| compound | space group | case | method | remark | surface energy σ [J/m²] |
|---|---|---|---|---|---|
| (011)-oriented MgN<sub>3</sub>YZr surface | #63 | - | DFT-r2SCAN | perhaps lowered by a distortion | 0.7 |
| (101)-oriented NbO<sub>5</sub>P surface | #62 | - | DFT-r2SCAN | - | 0.7 |
| Mo2B2O9 | Pm | (010) surface | DFT-r2SCAN | perhaps lowered by a distortion | 1.2 |
| (11-22)-oriented Fe<sub>3</sub>Sc<sub>2</sub>V surface | #194 | - | DFT-r2SCAN | - | 2.0 |
| (102)-oriented BeCu<sub>2</sub>GeSe<sub>4</sub> surface | #82 | - | r2SCAN+rVV10 | may be polar | 0.7 |
| Ca6Mg3Al | P21/m | (10-2) surface | DFT-r2SCAN | - | 0.7 |
| (110)-oriented AsBrTe surface | #216 | - | r2SCAN+rVV10 | - | 0.2 |
| (001)-oriented F<sub>2</sub>Mn surface | #60 | - | r2SCAN+U | - | 0.7 |
| (11-1)-oriented Mg<sub>4</sub>Mn<sub>3</sub>NiO<sub>8</sub> surface | #12 | - | r2SCAN+U | - | 0.9 |
| (11-21)-oriented AlMn<sub>3</sub>Nb<sub>2</sub> surface | #194 | - | DFT-r2SCAN | - | 2.3 |
| (014)-oriented Fe<sub>4</sub>LiN<sub>4</sub> surface | #11 | - | DFT-r2SCAN | - | 0.9 |
| (02-21)-oriented Fe<sub>4</sub>GeO<sub>8</sub> surface | #160 | - | DFT-r2SCAN | - | 1.1 |
| (100)-oriented BaK<sub>2</sub>SnTe<sub>4</sub> surface | #121 | - | r2SCAN+rVV10 | - | 0.3 |
| (111)-oriented CrNbSn<sub>4</sub> surface | #22 | - | DFT-PBEsol | - | 1.1 |
| (131)-oriented BaO<sub>6</sub>Sr<sub>5</sub> surface | #12 | - | DFT-r2SCAN | - | 0.6 |
| (021)-oriented C<sub>7</sub>HN surface | #62 | - | DFT-r2SCAN | - | 0.1 |
| (331)-oriented Mn<sub>2</sub>NiZn surface | #225 | - | DFT-r2SCAN | - | 1.7 |
| (112)-oriented PtSnY surface | #62 | - | DFT-r2SCAN | - | 1.3 |
| (102)-oriented CrO<sub>32</sub>Pt<sub>8</sub>S<sub>7</sub> surface | #81 | ISPIN = 1 | DFT-r2SCAN | may be polar | 0.8 |
| Cr3CoNiSiC | F-43m | (311) surface | DFT-r2SCAN | - | 2.6 |
| (010)-oriented In<sub>12</sub>P<sub>10</sub>S<sub>3</sub> surface | #36 | - | r2SCAN+rVV10 | - | 0.7 |
| (310)-oriented CaMnO<sub>6</sub>YZr surface | #9 | - | DFT-r2SCAN | - | 1.2 |
| (110)-oriented AgCdCuGeSe<sub>4</sub> surface | #82 | - | r2SCAN+rVV10 | - | 0.6 |
| FeCoSb | F-43m | (311) surface | DFT-r2SCAN | - | 1.5 |
| (001)-oriented As<sub>4</sub>CdCu<sub>3</sub> surface | #121 | - | r2SCAN+rVV10 | perhaps lowered by a distortion | 0.3 |
| (001)-oriented Ba<sub>5</sub>Sb<sub>4</sub> surface | #64 | - | r2SCAN+rVV10 | - | 0.5 |
| (21-30)-oriented Al<sub>5</sub>Mo surface | #182 | - | DFT-r2SCAN | - | 1.7 |
| (31-1)-oriented Al<sub>2</sub>CoMn<sub>5</sub>Ta<sub>4</sub> surface | #12 | - | DFT-r2SCAN | - | 2.6 |
| (210)-oriented AlFe<sub>3</sub> surface | #223 | - | DFT-r2SCAN | - | 2.1 |
| (0001)-oriented Al<sub>2</sub>Mn<sub>6</sub>MoTi<sub>3</sub> surface | #156 | - | DFT-r2SCAN | - | 2.0 |
| Ba2HgIrO6 | Fm-3m | (311) surface | r2SCAN+rVV10 | perhaps lowered by a distortion | 0.9 |
| (100)-oriented AsCs<sub>2</sub>K surface | #216 | - | DFT-r2SCAN | - | 0.2 |